Computed values

Crystal; Symmetry; Case; Theory; Result
rhombohedral strontium hexafluorogermanate; #148; -; HSEsol+SOC; "calculated minimum direct band gap 8.901 eV; G_VRH 10.68 GPa; E_VRH 19.06 GPa; elastic stiffness coefficient c11 18.86 GPa; elastic stiffness coefficient c12 -10.90 GPa; elastic stiffness coefficient c13 4.06 GPa"
rhombohedral LaIrH₆; #166; biaxially strained by -1.2% in the (11-20) plane; MACE-MPA-0 (machine-learned potential); average volume per atom 9.4 A^3/atom
rhombohedral ordered Ge₀.₅Si₂.₅C; #160; -; r2SCAN+SOC; density of electronic states g(E) within roughly 0.2 eV on either side of the Fermi level 0.132 states/eV per atom
orthorhombic AlInO₂Cl₂; #25; -; r2SCAN+D3(BJ); average volume per atom 17.0 A^3/atom